## monoclinic KSi2P3 in No. 15, (001) facet, P-terminated, with K beneath
r2SCAN meta-GGA results
average surface stress (f_xx + f_yy)/2 (positive in tension): 0.3 N/m

## triclinic C17H9Cl2NO3Pb in No. 2, (11-1) facet, terminated by H (out of C2HCl), with C, 2 H, 2 C, 2 C, OH, C2Cl (out of C2HCl) and Cl beneath
r2SCAN+rVV10 results
average surface stress (f_xx + f_yy)/2 (positive in tension): 0.0 N/m

## Mg4NiPt3 in I4/mmm, (101) surface, ending in half a plane of Ni over Mg
r2SCAN meta-GGA results
average surface stress (f_xx + f_yy)/2 (positive in tension): 1.4 N/m

## tetragonal Nb4O5 in No. 137, (001) facet, terminated by 2 Nb, with 5 O beneath
r2SCAN meta-GGA results
average surface stress (f_xx + f_yy)/2 (positive in tension): 1.3 N/m